Simulation summary

When orthorhombic Sr3Pd2Ag3 (Cmcm) is calculated with r²SCAN, the ε2^inter(0.5 eV) is 63, the ε2^inter(0.75 eV) is 39, the ε2^inter(1 eV) is 21, the ε2^inter(1.25 eV) is 16, the ε2^inter(1.5 eV) is 16 and the ε2^inter(2 eV) is 12.

We ran r²SCAN on ZrPSe (Immm) and found that its ε2^inter(0.5 eV) is 26, its ε2^inter(0.75 eV) is 15, its ε2^inter(1 eV) is 9.4, its ε2^inter(1.25 eV) is 6.4, its ε2^inter(1.5 eV) is 5.3 and its ε2^inter(2 eV) is 6.3.

We ran r²SCAN on tetragonal Cu5Zn4 (I4/mmm) and found that its ε2^inter(0.5 eV) is 25, its ε2^inter(0.75 eV) is 6.2, its ε2^inter(1 eV) is 2.7, its ε2^inter(1.25 eV) is 1.5, its ε2^inter(1.5 eV) is 0.88 and its ε2^inter(2 eV) is 1.0.

When tetragonal Sc2BiN (P4/nmm) is calculated with r²SCAN, the ε2^inter(3 eV) is 14 and the ε2^inter(5 eV) is 8.6.

We ran r²SCAN on tetragonal Pd3CuAl4 (P4/mmm) and found that its ε2^inter(0.5 eV) is 55, its ε2^inter(0.75 eV) is 26, its ε2^inter(1 eV) is 12, its ε2^inter(1.25 eV) is 9.5, its ε2^inter(1.5 eV) is 8.0 and its ε2^inter(2 eV) is 6.5.

When orthorhombic La2Ni2ZnGa3 (Cmmm) is calculated with r²SCAN, the ε2^inter(0.5 eV) is 46, the ε2^inter(0.75 eV) is 44, the ε2^inter(1 eV) is 28, the ε2^inter(1.25 eV) is 21, the ε2^inter(1.5 eV) is 21 and the ε2^inter(2 eV) is 15.

When monoclinic La4GeAsI2 (P2/m) is calculated with r²SCAN+rVV10, the ε2^inter(3 eV) is 8.3 and the ε2^inter(5 eV) is 6.1.

When rhombohedral Sr3Ag7Al2 (R-3m) is calculated with r²SCAN, the ε2^inter(0.5 eV) is 172, the ε2^inter(0.75 eV) is 82, the ε2^inter(1 eV) is 36, the ε2^inter(1.25 eV) is 25, the ε2^inter(1.5 eV) is 18 and the ε2^inter(2 eV) is 9.0.

We ran r²SCAN on cubic BaAg5 (F-43m) and found that its ε2^inter(3 eV) is 5.6 and its ε2^inter(5 eV) is 4.5.

When triclinic RhIrSe6 (P-1) is calculated with r²SCAN, the ε2^inter(3 eV) is 17 and the ε2^inter(5 eV) is 7.0.

We ran r²SCAN on rhombohedral SrAgZn2 (R3m) and found that its ε2^inter(3 eV) is 3.4 and its ε2^inter(5 eV) is 2.8.

We ran r²SCAN on cubic ZrMoCr4 (F-43m) and found that its ε2^inter(3 eV) is 24 and its ε2^inter(5 eV) is 13.

When orthorhombic LaZrCu10 (Pmmm) is calculated with r²SCAN, the ε2^inter(3 eV) is 11 and the ε2^inter(5 eV) is 6.8.

We ran r²SCAN on LaRhIr2B2 (Cmmm) and found that its ε2^inter(3 eV) is 15 and its ε2^inter(5 eV) is 9.1.

We ran r²SCAN on Cu3Ag (Pmmm) and found that its ε2^inter(0.5 eV) is 29, its ε2^inter(0.75 eV) is 8.3, its ε2^inter(1 eV) is 3.2, its ε2^inter(1.25 eV) is 1.6, its ε2^inter(1.5 eV) is 0.97 and its ε2^inter(2 eV) is 5.8.

When ScPt4Al3 (R-3m) is calculated with r²SCAN, the ε2^inter(3 eV) is 8.2 and the ε2^inter(5 eV) is 6.5.

We ran r²SCAN on tetragonal MgTa4Ru5 (P4/mmm) and found that its ε2^inter(0.5 eV) is 51, its ε2^inter(0.75 eV) is 46, its ε2^inter(1 eV) is 29, its ε2^inter(1.25 eV) is 26, its ε2^inter(1.5 eV) is 21 and its ε2^inter(2 eV) is 20.

We ran r²SCAN+rVV10 on orthorhombic Rb2MgTlSb2 (Ibam) and found that its ε2^inter(0.5 eV) is 0.08, its ε2^inter(0.75 eV) is 0.67, its ε2^inter(1 eV) is 2.3, its ε2^inter(1.25 eV) is 7.6, its ε2^inter(1.5 eV) is 5.8 and its ε2^inter(2 eV) is 5.2.

We ran r²SCAN on CaY4Cu5 (P4/mmm) and found that its ε2^inter(3 eV) is 6.9 and its ε2^inter(5 eV) is 7.4.

We ran r²SCAN on tetragonal Sr2HfPt4Ga3 (P-4m2) and found that its ε2^inter(0.5 eV) is 52, its ε2^inter(0.75 eV) is 44, its ε2^inter(1 eV) is 42, its ε2^inter(1.25 eV) is 26, its ε2^inter(1.5 eV) is 27 and its ε2^inter(2 eV) is 12.

When tetragonal TaNb2Au (P4mm) is calculated with r²SCAN, the ε2^inter(3 eV) is 17 and the ε2^inter(5 eV) is 12.

When monoclinic Hf2IrPd (C2/m) is calculated with r²SCAN, the ε2^inter(3 eV) is 13 and the ε2^inter(5 eV) is 13.

When tetragonal MgPt9Zn2 (P4/mmm) is calculated with r²SCAN, the ε2^inter(0.5 eV) is 53, the ε2^inter(0.75 eV) is 38, the ε2^inter(1 eV) is 37, the ε2^inter(1.25 eV) is 40, the ε2^inter(1.5 eV) is 31 and the ε2^inter(2 eV) is 26.

We ran r²SCAN on Hf6Zn5Al (Immm) and found that its ε2^inter(0.5 eV) is 36, its ε2^inter(0.75 eV) is 29, its ε2^inter(1 eV) is 23, its ε2^inter(1.25 eV) is 21, its ε2^inter(1.5 eV) is 26 and its ε2^inter(2 eV) is 29.

We ran r²SCAN on LaAg2Zn (Cmcm) and found that its ε2^inter(0.5 eV) is 81, its ε2^inter(0.75 eV) is 53, its ε2^inter(1 eV) is 39, its ε2^inter(1.25 eV) is 27, its ε2^inter(1.5 eV) is 19 and its ε2^inter(2 eV) is 11.

We ran r²SCAN on tetragonal Ba2IrPd3Sb4 (P-4m2) and found that its ε2^inter(3 eV) is 7.7 and its ε2^inter(5 eV) is 7.7.

When Ti6InSb (Pm-3) is calculated with r²SCAN, the ε2^inter(3 eV) is 12 and the ε2^inter(5 eV) is 8.0.

We ran r²SCAN on tetragonal Ca2Rh4GeP3 (P-4m2) and found that its ε2^inter(3 eV) is 8.2 and its ε2^inter(5 eV) is 6.6.

We ran r²SCAN+rVV10 on orthorhombic La2AuAs (Cmcm) and found that its ε2^inter(3 eV) is 8.1 and its ε2^inter(5 eV) is 7.7.

We ran r²SCAN on tetragonal BaAu6Sn2 (P4/mmm) and found that its ε2^inter(0.5 eV) is 39, its ε2^inter(0.75 eV) is 45, its ε2^inter(1 eV) is 33, its ε2^inter(1.25 eV) is 33, its ε2^inter(1.5 eV) is 25 and its ε2^inter(2 eV) is 29.

We ran r²SCAN on hexagonal ThNi5 (P6/mmm) and found that its ε2^inter(0.5 eV) is 56, its ε2^inter(0.75 eV) is 52, its ε2^inter(1 eV) is 54, its ε2^inter(1.25 eV) is 45, its ε2^inter(1.5 eV) is 38 and its ε2^inter(2 eV) is 28.

We ran r²SCAN on tetragonal Zr3In (I4/mmm) and found that its ε2^inter(0.5 eV) is 63, its ε2^inter(0.75 eV) is 52, its ε2^inter(1 eV) is 41, its ε2^inter(1.25 eV) is 32, its ε2^inter(1.5 eV) is 23 and its ε2^inter(2 eV) is 23.